At the TASK level, Rb2SeCl6 (Fm-3m) shows a calculated band gap of 3.28 eV. According to optB88-vdW, La2RhIn8 (P4/mmm) (+2.25% shear, axes [001] and [110]) has a calculated band gap of 0.00 eV. According to HSE, Ag2HfSeO6 (Fm-3m) (remark: doubtful: two programs disagree under PBEsol) has a calculated band gap of 3.29 eV. According to r2SCAN+rVV10, La12PdAuIn4 (P-62m) has a calculated band gap of 0.00 eV.